Simulation summary

* In₄B₂As₃P₃ (space group #1): DFT-LDA (remark: doubtful: it includes the strain energy of another functional's geometry) energy of mixing ΔE_mix (reference states: In₂BAs₃ and In₂BP₃, both in space group Imm2) -18.37 meV/atom